First-principles data

monoclinic Sn$_{4}$Hg$_{2}$S$_{3}$Te$_{3}$ (Pm, #6), P = 3 GPa by PBEsol -> calculated E$_{g}$ 0.28 eV
monoclinic Ba$_{2}$LaTaO$_{6}$ (C2/m, #12), -1% axial strain in the [100] direction by HSE06 -> calculated E$_{g}$ 5.06 eV
rhombohedral CoCrH$_{6}$ (R$\bar{3}$, #148) by HSE03 -> calculated E$_{g}$ 1.13 eV
C7H8N4S (P21), -2% biaxial strain in the (001) plane by HSE06+D3 -> calculated E$_{g}$ 3.65 eV
Ga4Al4AsPSb6 (Cm) by WC -> calculated E$_{g}$ 0.00 eV
hexagonal Ba$_{3}$As$_{2}$Sb (P$\bar{6}$2m, #189), biaxial ε$_{∥}$ = -2.4%, (10$\bar{1}$0) plane by GW (G0W0 from r²SCAN) -> calculated E$_{g}$ 1.06 eV
monoclinic HfH$_{2}$S$_{2}$ (C2/m, #12), in the unit cell of HfH$_{2}$Se$_{2}$ by HSE06+D3(BJ) -> calculated E$_{g}$ 2.51 eV
rhombohedral MgHg$_{2}$ZnTe$_{4}$ (R3m, #160) by GW (G0W0 from r²SCAN) -> calculated E$_{g}$ 0.97 eV
MgZnMo2N4 (P-3m1), -3.6% uniaxial strain along [0001] by HSE06 -> calculated E$_{g}$ 1.05 eV
trigonal Sc$_{2}$CI$_{2}$ (P$\bar{3}$m1, #164), biaxial ε$_{∥}$ = -1.5%, (0001) plane by optB88-vdW -> calculated E$_{g}$ 0.00 eV
rhombohedral Mg₅SSeTe₃ (R3m, #160), uniaxial strain ε = -2.4% along [11̄00] by PBEsol -> calculated E$_{g}$ 1.44 eV
CuAlSe2 (P42/m) by PBE0-1/3 -> calculated E$_{g}$ 4.91 eV [experiment: CuAlSe2 (chalcopyrite, I-42d): band gap 2.71 eV]
monoclinic Cr5Te8 (C2/m) by r2SCAN -> calculated E$_{g}$ 0.00 eV
orthorhombic TiAg$_{6}$Al$_{5}$ (Cmmm, #65), biaxial ε$_{∥}$ = +0.5%, (001) plane by SOGGA -> calculated E$_{g}$ 0.00 eV
NbMo3Se6Te2 (P3m1), -1.6% biaxial strain in the (0001) plane by HSE06+D3(BJ) -> calculated E$_{g}$ 0.00 eV
cubic Ca$_{4}$Ga$_{6}$O$_{12}$S (I$\bar{4}$3m, #217) by DD-r²SCANH -> calculated E$_{g}$ 5.64 eV